Simulation summary

Compound & Case & Theory & Remark & Result \\
\hline
densified vitreous SiO₂ & one triplet O2 molecule, in the ring of 7 Si and 7 O atoms forming one cell's bottleneck, centred 1.87 Å from the nearest atom of the undisturbed network, closest approach 2.36 Å (O to O) & rev-vdW-DF2 on r²SCAN+rVV10 geometries & not checked against measurements; the glass is a bond-switching model; the search can miss sites where the gas takes an electron or reacts & bottleneck energy of the easiest permeation path through the glass, relative to the permeant in vacuum 2.01 eV; Ea for diffusion (highest transition state on the easiest route through the glass vs. the most stable site) 1.79 eV \\
H-free amorphous silicon oxycarbide with 9 at.% C (Si₄₂C₁₀O₆₄ model) & one triplet O2 molecule, in the ring of 9 Si and 9 O atoms forming one cell's bottleneck, centred 2.45 Å from the nearest atom of the undisturbed network, closest approach 2.53 Å (O to O) & r²SCAN+rVV10 & not checked against measurements; the glass is a bond-switching model; the search can miss sites where the gas takes an electron or reacts & bottleneck energy of the easiest permeation path through the glass, relative to the permeant in vacuum 0.09 eV; Ea for diffusion (highest transition state on the easiest route through the glass vs. the most stable site) 0.38 eV; zero-point energy (ZPE) correction to the energy barrier for permeation 0.04 eV \\
hydrogenated amorphous silicon carbon nitride (SiCN:H) with 21 at.% H (model composition Si₄₆N₃₂C₂₆H₂₈) & one CH4 molecule, in the bottleneck ring (7 Si, 2 C, 5 N) of one supercell, centered 0.42 Å from the nearest atom of the undistorted network, nearest contact 1.86 Å (H–Si) & rev-vdW-DF2 on r²SCAN+rVV10 geometries & not checked against measurements; the glass is a bond-switching model; bonds of the glass change; for the intact gas, which may also react with the glass & bottleneck energy of the easiest permeation path through the glass, relative to the permeant in vacuum 6.66 eV; Ea for diffusion (highest transition state on the easiest route through the glass vs. the most stable site) 6.73 eV \\
OSG network (SiCOH) of composition Si₂₇C₁₈O₄₅H₅₄ with 1.5 silicon atoms per CH3 group & one H2 molecule, at one cell's limiting aperture, a ring window of 11 Si and 11 O atoms, centered 1.8 Å from the closest atom of the undeformed glass, nearest contact H–O 2.29 Å & r²SCAN on r²SCAN+rVV10 geometries & not checked against measurements; the glass is a bond-switching model; the top is approximate, as no saddle converged & bottleneck energy of the easiest permeation path through the glass, relative to the permeant in vacuum 0.36 eV; Ea for diffusion (highest transition state on the easiest route through the glass vs. the most stable site) 0.39 eV \\